Calculations on FeNi7 in P-6m2 with PBEsol yield a density of states within about 0.2 eV of the Fermi energy of 1.412 states/eV per atom, a degree of spin polarisation around E_F of -75.45 % and a maximum spin magnetic moment on a single atom of 2.796 μB.
Calculations on CaInZnSi2 in I-4m2 with PBEsol yield a density of states within about 0.2 eV of the Fermi energy of 0.326 states/eV per atom.
With revTPSS, we obtain for NaTiS2 in P-3m1 (at 10 GPa) a density of states within about 0.2 eV of the Fermi energy of 0.469 states/eV per atom and a mean Fermi velocity ⟨v_F⟩ of 3.951 10⁵ m/s.
Calculations on TaWS4 in P-6m2 with r²SCAN+D3(BJ) yield a density of states within about 0.2 eV of the Fermi energy of 0.388 states/eV per atom.